[RPBE on r²SCAN geometries] Be substituting for Ta in amorphous Ta50C25N25, site average (remark: not checked against measurements; a learned potential made the glass; only 1 site gave a value; sites were chosen for an easy hop of the host's atom): E_bind to an adjacent Ta vacancy (> 0 for attraction) = 0.15 eV, vacancy-mechanism activation energy referenced to Ta self-diffusion, ΔE_m − E_b with E_b positive for attraction = -1.23 eV
[PBEsol on r²SCAN geometries] Re substituting for Ta in amorphous Ru37Ta37N26, site average (remark: not checked against measurements; a learned potential made the glass; only 1 site gave a value; sites were chosen for an easy hop of the host's atom): E_bind to an adjacent Ta vacancy (> 0 for attraction) = -0.05 eV, vacancy-mechanism activation energy referenced to Ta self-diffusion, ΔE_m − E_b with E_b positive for attraction = 0.02 eV
[r2SCAN meta-GGA] Hf on Ta's site in amorphous TaC, mean over sites (remark: not checked against measurements; a learned potential made the glass; some hops don't start from their lowest state; sites were chosen for an easy hop of the host's atom): E_bind to an adjacent Ta vacancy (> 0 for attraction) = 0.29 eV, jump barrier into an adjacent tantalum vacancy = 1.09 eV, vacancy-mechanism activation energy referenced to Ta self-diffusion, ΔE_m − E_b with E_b positive for attraction = -0.63 eV
[PBEsol on r²SCAN geometries] Zn substituting for Ta in amorphous TaB2, site average (remark: not checked against measurements; a learned potential made the glass; only 2 sites gave a value; sites were chosen for an easy hop of the host's atom): E_bind to an adjacent Ta vacancy (> 0 for attraction) = 0.18 eV
[RPBE on r²SCAN geometries] Nb substituting for Ta in amorphous Cu50Ta50, site average (remark: not checked against measurements; a learned potential made the glass; only 2 sites gave a value; sites were chosen for an easy hop of the host's atom): E_bind to an adjacent Ta vacancy (> 0 for attraction) = 0.00 eV, jump barrier into an adjacent tantalum vacancy = 0.34 eV
[r2SCAN meta-GGA] Ge substituting for Ta in amorphous TaC, site average (remark: not checked against measurements; a learned potential made the glass; some hops differ from the host atom's; only 2 sites gave a value; sites were chosen for an easy hop of the host's atom): E_bind to an adjacent Ta vacancy (> 0 for attraction) = 0.28 eV, vacancy-mechanism activation energy referenced to Ta self-diffusion, ΔE_m − E_b with E_b positive for attraction = -1.55 eV